First-principles data

Experimentally, ZnS (P63mc) has a band gap of 3.91 eV (2H, 2 K, gap at Gamma). According to GGA-PBEsol, wurtzite ZnS (space group P63mc) has a calculated bandgap energy of 2.15 eV. According to DSH, monoclinic CuAlSO (space group P2/m) has a calculated bandgap energy of 2.29 eV. At the HISS+SOC level, trigonal SrNiSO$_6$ (space group P312) shows a calculated bandgap energy of 3.96 eV. According to HSE, monoclinic Rb$_2$NaRhI$_4$Br$_2$ (space group C2/m) has a calculated bandgap energy of 2.26 eV. At the HSE level, orthorhombic GeSi$_5$ (space group Imm2) (at a pressure of 4 GPa) shows a calculated bandgap energy of 1.06 eV. Measurements on MgSiO3 (enstatite, Pbca) at ambient pressure find a band gap of 8.8 eV (300 K, normal-incidence specular reflectance). According to HSE, high-pressure clinoenstatite (MgSiO3) (space group C2/c) (at 2 GPa) has a calculated bandgap energy of 6.73 eV. At the HSE level, Na3AgCl3Br (space group Pm-3m) shows a calculated bandgap energy of 3.34 eV. In the lab, BaAg2SnS4 (I222) shows a band gap of 1.88 eV (orthorhombic, single crystal). At the HSE level, BaAg2SnS4 (space group I222) shows a calculated bandgap energy of 1.43 eV. According to HSE, LiBaAlSb2 (space group I-4m2) has a calculated bandgap energy of 0.84 eV. At the GGA-PBEsol level, NbMoCu (space group P4/nmm) shows a calculated bandgap energy of 0.00 eV. At the HSEsol level, rhombohedral MgSc$_2$HfO$_6$ (space group R-3) shows a calculated bandgap energy of 6.48 eV. According to HSE, CuCNSe (space group P63mc) (on the lattice of CuCNS) has a calculated bandgap energy of 2.66 eV.